DFT results

Crystal, Space group, Case, Functional, Remark, Result
CaRuO3, I4/mcm, -, DFT-PBEsol, -, formation energy -1.9 eV per atom
monoclinic TaGaAs2Br2, Pm, at p = 1 GPa, HSE06@PBE, -, computed lowest direct bandgap 1.117 eV
orthorhombic NbBiLi2O6, Amm2, -, DFT-PBE, doubtful, hole effective mass (harmonic mean over directions) 3.237 m0
Rb4Co2O5, C2/c, -, PBE+U, -, formation energy -1.5 eV per atom